Computed values

[Meep, on r²SCAN with the gap of HSE06] tetragonal InSnO₂ (#139): extinction ratio of the wire-grid polariser at a wavelength of 248 nm = 31.4 dB, wire-grid transmittance T at λ = 248 nm = 45 %
[Meep, on r²SCAN with the gap of HSE06] orthorhombic CaLaAgSeS₂ (#62): extinction ratio of the wire-grid polariser at a wavelength of 248 nm = 56.4 dB, wire-grid transmittance T at λ = 248 nm = 41 %
[an index that was given by hand] chalcopyrite LiInTe₂, gap: HSE06, wavelength: 248, period: 100, width: 30, height: 150 (remark: with an index that was given by hand): extinction ratio of the wire-grid polariser at a wavelength of 248 nm = 54.8 dB, wire-grid transmittance T at λ = 248 nm = 40 %, film refractive index at 248 nm = 2.82, extinction coefficient κ of the film at a wavelength of 248 nm = 1.65
[Meep, on r²SCAN] trigonal MnAl₆C₄ (#164), gap: HSE06, wavelength: 248, period: 100, width: 30, height: 150: extinction ratio of the wire-grid polariser at a wavelength of 248 nm = 44.3 dB, wire-grid transmittance T at λ = 248 nm = 36 %
[Meep, on r²SCAN] monoclinic Co₃RuB₅ (#8): extinction ratio of the wire-grid polariser at a wavelength of 248 nm = 34.4 dB, wire-grid transmittance T at λ = 248 nm = 44 %
[Meep, on r²SCAN] Pa3C (Immm): extinction ratio of the wire-grid polariser at a wavelength of 248 nm = 26.4 dB, wire-grid transmittance T at λ = 248 nm = 51 %
[Meep, on r²SCAN] cubic Ba₂TiNbO₆ (#225): extinction ratio of the wire-grid polariser at a wavelength of 248 nm = 25.9 dB, wire-grid transmittance T at λ = 248 nm = 48 %
[Meep, on r²SCAN] Bi2Ir2O7 (Fd-3m): extinction ratio of the wire-grid polariser at a wavelength of 248 nm = 42.6 dB, wire-grid transmittance T at λ = 248 nm = 42 %
[Meep, on r²SCAN+rVV10 with the gap of HSE06] orthorhombic CsRbMgCd₂Te₄ (#55): extinction ratio of the wire-grid polariser at a wavelength of 248 nm = 53.1 dB, wire-grid transmittance T at λ = 248 nm = 40 %
[Meep, on r²SCAN] rhombohedral TiNbO₂ (#166): extinction ratio of the wire-grid polariser at a wavelength of 248 nm = 26.1 dB, wire-grid transmittance T at λ = 248 nm = 46 %
[Meep, on r²SCAN+U with the gap of HSE06] triclinic TaV₃O₁₀ (#1): extinction ratio of the wire-grid polariser at a wavelength of 248 nm = 53.6 dB, wire-grid transmittance T at λ = 248 nm = 41 %
[Meep, on r²SCAN+U with the gap of HSE06] monoclinic TiNbO₄ (#12): extinction ratio of the wire-grid polariser at a wavelength of 248 nm = 44.6 dB, wire-grid transmittance T at λ = 248 nm = 39 %
[Meep, on r²SCAN+rVV10 with the gap of HSE06] V3SbO10 (Pc): extinction ratio of the wire-grid polariser at a wavelength of 248 nm = 32.2 dB, wire-grid transmittance T at λ = 248 nm = 45 %
[Meep, on r²SCAN+D4 with the gap of G₀W₀@r²SCAN] GeBr2 (R-3m), gap: G0W0, wavelength: 248, period: 100, width: 30, height: 150: extinction ratio of the wire-grid polariser at a wavelength of 248 nm = 31.7 dB, wire-grid transmittance T at λ = 248 nm = 23 %
[Meep, on r²SCAN+U with the gap of HSE06] monoclinic Mn₅Ti₃Ge₂O₂₀ (#10), gap: HSE06, wavelength: 248, period: 100, width: 30, height: 150: extinction ratio of the wire-grid polariser at a wavelength of 248 nm = 52.5 dB, wire-grid transmittance T at λ = 248 nm = 40 %
[Meep, on r²SCAN with the gap of HSE06] monoclinic BaPbHfTiS₆ (#11): extinction ratio of the wire-grid polariser at a wavelength of 248 nm = 48.8 dB, wire-grid transmittance T at λ = 248 nm = 40 %